{"formula": "Ga4HgZnAg2Y2", "sg": "#21", "xc": "PET-OMat-S (machine-learned potential)", "lowest optical phonon at the zone centre (negative if imaginary) [cm⁻¹]": 36.22}
{"formula": "LuYRu2Si2", "sg": "P4mm", "xc": "r²SCAN", "resistivity from phonons at 300 K (in the basal plane) [μΩ cm]": 43.07, "resistivity from phonons at 300 K (along c) [μΩ cm]": 44.60, "electron-phonon coupling constant λ": 0.426, "electrons' mean free path at 300 K [nm]": 4.041}
{"formula": "Ag5Pd", "sg": "#65", "case": "biaxial ε_∥ = +0.8%, (100) plane", "xc": "GGA-PBEsol", "lowest optical phonon at the zone centre (negative if imaginary) [cm⁻¹]": 100.5}
{"formula": "ZnPtNb", "sg": "#187", "xc": "vdW-DF3-opt1", "volume [Å³ per atom]": 15}